When the magnesium oxide MgO2 (space group No. 205) is calculated with PBEsol (remark: without LO-TO splitting), the highest-frequency Γ mode without LO–TO splitting is 906 1/cm.
We ran HSEsol on the lanthanum palladium platinum silicide La4PdPtSi6 (space group No. 5) and found that its DOS near EF (about ±0.4 eV) is 0.349 states/eV per atom and its alloy formation enthalpy from the Imm2 parent compounds La2PdSi3 and La2PtSi3 is -0.772 meV/atom.
We ran DD-PBE0 on IrGaS (space group Pmn21) and found that its calculated band-gap energy is 0.92 eV.
When ScSeF (space group No. 62) (keeping the YSeF lattice) is calculated with PBEsol, the ⟨dNN⟩ is 2.401 Å and the average distance from the Sc site to its 3 nearest neighbors is 2.228 Å.